{"compound": "α-cristobalite SiO2(101) with 4.9 single silanols per nm²", "system": "band of the torsion of OH bonded to Si (mixed with the bend of OH bonded to Hf; one mode per cell) at the reacting site after the step O-Hf(C5H5)(NMe2)(OH)* + H2O → O-Hf(C5H5)(OH)2* + HNMe2 (earlier: HfCp(NMe2)3 binds at O-H and loses NMe2 as HNMe2, then H2O replaces the grafted group's NMe2 with OH, releasing HNMe2), 1.6 nm² cell", "method": "r2SCAN+rVV10", "remark": "such values missed their lab check in r2SCAN+rVV10; the product may have lower forms", "wave number (harmonic) [1/cm]": 755, "harmonic wavenumber after deuteration (H → D) [1/cm]": 533}